{"formula": "tetragonal Tm-Cu-In compound Tm2Cu2In", "sg": "P4/mbm, #127", "xc": "r²SCAN", "Tm 5d projected DOS at the Fermi level (states/eV per Tm atom)": 1.09, "Cu 3d projected DOS at the Fermi level (states/eV per Cu atom)": 0.092, "In 5s projected DOS at the Fermi level (states/eV per In atom)": 0.020, "In 5p projected DOS at the Fermi level (states/eV per In atom)": 0.47}
{"formula": "orthorhombic scandium iron carbide ScFeC2", "sg": "Amm2, #38", "xc": "r²SCAN", "smallest carbon–carbon separation d_min [angstrom]": 1.40, "closest Fe–C contact distance [angstrom]": 1.91, "closest Sc–C contact distance [angstrom]": 2.43}
{"formula": "orthorhombic Ta-Pt-Al compound Ta2PtAl", "sg": "Immm, #71", "xc": "r²SCAN", "electronic density of states N(E_F) with SO coupling [per eV per atom]": 0.57, "E_coh (SOC) [eV/atom]": 6.49}
{"formula": "cubic Zr-Mo-Cu compound Zr2MoCu", "sg": "Fm-3m, #225", "xc": "r²SCAN", "ε_2 at 3 eV excluding the intraband (Drude) term": 17, "ε_2 at 5 eV excluding the intraband (Drude) term": 7.9}
{"formula": "tetragonal ordered La3Mg0.5Zn0.5", "sg": "I4/mmm, #139", "xc": "r²SCAN", "remark": "metallic, and in good metals electrons carry most of the heat", "B/G": 1.60, "longitudinal speed of sound [km/s]": 3.17, "v_t [km/s]": 1.85, "average sound velocity [km/s]": 2.05, "Debye temperature [K]": 189, "minimum lattice thermal conductivity κ_min [W/(m K)]": 0.37}
{"formula": "Ca2NiZn", "sg": "R3m", "xc": "r2SCAN+rVV10", "spectral reflectance R(λ) at 450 nm [%]": 57, "spectral reflectance R(λ) at 550 nm [%]": 63, "spectral reflectance R(λ) at 633 nm [%]": 61, "spectral reflectance R(λ) at 650 nm [%]": 62}
{"formula": "Cs3KCr2Br9", "sg": "P-3m1", "xc": "r2SCAN+U+rVV10", "electron effective mass m* [m_0]": 1.10}
{"formula": "Ca3Y2UAs6", "sg": "C2/m", "xc": "r2SCAN+rVV10", "hole effective mass at 15° from [101] [m_0]": 0.82, "hole effective mass along the b axis [m_0]": 2.5, "hole effective mass at 14° from [10−1] [m_0]": 2.7}
{"formula": "Na2Cr2TaSe6", "sg": "C2/m", "xc": "r²SCAN", "electron effective mass for density of states calculations [m_0]": 4.1, "effective density of states in the conduction band at 300 K [cm^-3]": 2.1e+20, "energy separation to the next conduction band of the same spin [eV]": 0.01, "separation between E_c↑ and E_c↓ [eV]": 0.07, "m_h* [m_0]": 1.9, "hole density-of-states effective mass [m_0]": 3.0}
{"formula": "orthorhombic mercury bismuth arsenide HgBiAs", "sg": "Cmcm, #63", "xc": "r2SCAN+rVV10", "electronic DOS at the Fermi energy [per eV per atom]": 0.32}
{"formula": "rhombohedral Rb-Ag-Bi compound Rb5AgBi2", "sg": "R-3m, #166", "xc": "r2SCAN+rVV10", "closest Ag–Bi contact distance [angstrom]": 2.74, "closest Rb–Bi contact distance [angstrom]": 3.69, "closest Rb–Ag contact distance [angstrom]": 3.73, "smallest rubidium–rubidium separation d_min [angstrom]": 3.91}
{"formula": "monoclinic C10H7N5O2", "sg": "Cc, #9", "xc": "r2SCAN+rVV10 shifted to the HSE06 gap", "calculated absorption onset relative to the band gap [eV]": 0.02, "direct-transition absorption onset at α = 10 × 10⁴ cm⁻¹ [eV]": 3.49, "absorption coefficient at 589 nm from direct transitions [per μm]": 0.00, "ideal PCE at 0.5 μm absorber thickness (direct transitions only) [%]": 13.4}